Simulation summary

Compound, Space group, Theory, Result
ferberite (FeWO4), -, r2SCAN+U, calculated direct band gap 1.85 eV
In2Ti5O12, No. 12, HSE06, calculated direct band gap 3.00 eV
Bi2Cr3O12, No. 15, HSE06, calculated direct band gap 2.45 eV; calculated energy gap including spin-orbit interaction 2.30 eV
Ca2HfO4, No. 61, HSE06, calculated direct band gap 6.17 eV
Ba4Ta6O19, No. 197, HSE06, calculated direct band gap 3.40 eV
Zn5I2O12, P312, r2SCAN, calculated direct band gap 0.77 eV
Nb2WMo2O14, No. 15, HSE06, calculated direct band gap 3.39 eV; calculated energy gap including spin-orbit interaction 3.31 eV
BaZn3O4, P3121, HSE06, calculated direct band gap 3.12 eV; calculated energy gap including spin-orbit interaction 3.11 eV